Computed values

transition state of the gas-phase ligand exchange Ni(acac)2 + SiCl4 → Ni(acac)Cl + SiCl3OC(CH3)(CHC(CH3)(O)), triplet path, step 1 of 2; acac: acetylacetonate; ωB97X-D3(BJ); Si-O internuclear distance for the bond formed in going from reactants to products 2.25 angstrom; Si-O MBO (bond formed on reaction) 0.29
the second intermediate in the aqueous cleavage of the Si-O bond of SiH(OSiH3)2-OSiH3 (a cluster model of hydrogen silsesquioxane) by HF2⁻, 3 further explicit waters, etchant at 1 mol/L, associative path; at this point: adduct; B3LYP-D4/C-PCM; distance between the central Si and the leaving O 1.668 angstrom; silicon–fluorine distance in the new bond 1.723 angstrom; new bond–leaving group bond angle 93 °
the product complex of the gas-phase ligand exchange Ti(CH3CH(CH3)O)4 + Si2H6 → TiH(CH3CH(CH3)O)3 + CH3CH(CH3)OSiH2SiH3, singlet; ωB97X-D3(BJ); Si-O internuclear distance for the bond formed in going from reactants to products 1.70 angstrom; Si-O MBO (bond formed on reaction) 0.87
third intermediate in the aqueous cleavage of the Si-O bond of SiF3-OHf(OH)3 (a cluster model of a silicate of Hf) by OH⁻, 3 further explicit waters, etchant at 1 mol/L, associative path; at this point: adduct; B3LYP-D4/C-PCM; distance between the central Si and the leaving O 1.854 angstrom
the seventh transition state in the aqueous cleavage of the Si-O bond of Si(NH2)2(OH)-OSiH3 (a cluster model of silicon oxynitride) by HF with HCl, 3 further explicit waters, etchant at 1 mol/L, its parts already together, associative path; at this point: Si-O breaks; B3LYP-D4/C-PCM; distance between the central Si and the leaving O 2.349 angstrom; magnitude of the unstable-mode frequency 70 cm⁻¹
initial intermediate in aqueous-phase Si–O bond breaking by HF in the Si(OH)2F–OSi(OH)3 cluster model of SiO2, 6 further explicit waters, etchant at 1 mol/L, associative path; at this point: adduct; B3LYP-D4/C-PCM; distance between the central Si and the leaving O 1.655 angstrom
third intermediate in the aqueous cleavage of the Si-O bond of Si(CH3)2(OH)-OH (a cluster model of a low-k organosilicate) by water, 3 further explicit waters, in pure water, associative path; at this point: adduct; B3LYP-D4/C-PCM; distance between the central Si and the leaving O 1.814 angstrom
third transition state (TS3) in the aqueous cleavage of the Si-O bond of SiF3-OSiH3, a cluster model of SiO2, by F⁻, 2 further explicit waters, etchant at 1 mol/L, associative path; at this point: 2 H transfers; B3LYP-D4/C-PCM; distance between the central Si and the leaving O 1.850 angstrom; magnitude of the unstable-mode frequency 547 cm⁻¹
the second transition state in the aqueous cleavage of the Si-O bond of Si(OH)3-OH by OH⁻ with N(CH3)4⁺, 3 further explicit waters, etchant at 1 mol/L, its parts already together, associative path; at this point: Si-O breaks; B3LYP-D4/C-PCM; distance between the central Si and the leaving O 2.382 angstrom; magnitude of the unstable-mode frequency 174 cm⁻¹
aqueous F⁻ + SiF3-OSiH3 (SiO2 cluster model), fourth transition state of Si-O bond cleavage, 6 further explicit waters, etchant at 1 mol/L, associative path; at this point: H transfer; B3LYP-D4/C-PCM; distance between the central Si and the leaving O 1.867 angstrom; magnitude of the unstable-mode frequency 550 cm⁻¹
intermediate in the aqueous cleavage of the Si-O bond of Si(CH3)2(OH)-OSi(OH)3 (a cluster model of a low-k organosilicate) by OH⁻ with N(CH3)4⁺, 3 further explicit waters, etchant at 1 mol/L, its parts already together, associative path; at this point: adduct; B3LYP-D4/C-PCM; distance between the central Si and the leaving O 1.699 angstrom
the first transition state in the aqueous cleavage of the Si-O bond of Si(OH)3-OSn(OH)3 (a cluster model of a silicate of Sn) by water, 3 further explicit waters, in pure water, associative path; at this point: Si-O forms; B3LYP-D4/C-PCM; distance between the central Si and the leaving O 1.748 angstrom; magnitude of the unstable-mode frequency 110 cm⁻¹; length of the forming Si–O bond 2.228 angstrom; bond angle between the attacking and departing groups 177 °
the second transition state in the aqueous cleavage of the Si-O bond of Si(OSiH3)(OH)2-OSiH3 (a cluster model of SiO2) by acid hydrolysis with H3O⁺, 2 further explicit waters, etchant at 1 mol/L, associative path; at this point: Si-O breaks and H transfer; B3LYP-D4/C-PCM; distance between the central Si and the leaving O 2.274 angstrom; magnitude of the unstable-mode frequency 156 cm⁻¹
first transition state in the aqueous cleavage of the Si-O bond of SiH2(SiH3)-OH (a cluster model of silicon) by water, 3 further explicit waters, in pure water, associative path; at this point: Si-O forms and 2 H transfers; B3LYP-D4/C-PCM; distance between the central Si and the leaving O 1.737 angstrom; magnitude of the unstable-mode frequency 698 cm⁻¹; length of the forming Si–O bond 1.852 angstrom; bond angle between the attacking and departing groups 88 °
second intermediate along the pathway by which H3PO4 breaks the Si–O bond of SiF3-OSi(OH)3 (a cluster representing SiO2) in water, 2 further explicit waters, etchant at 1 mol/L, associative path; at this point: adduct; B3LYP-D4/C-PCM; distance between the central Si and the leaving O 1.702 angstrom
second transition state in the aqueous cleavage of the Si-O bond of Si(OH)2-O in the ring Si(OH)2O(SiH2O)2 (a cluster model of strained SiO2) by H2F3⁻, 3 further explicit waters, etchant at 1 mol/L, associative path; at this point: Si-O breaks and H transfer; B3LYP-D4/C-PCM; distance between the central Si and the leaving O 2.148 angstrom; magnitude of the unstable-mode frequency 197 cm⁻¹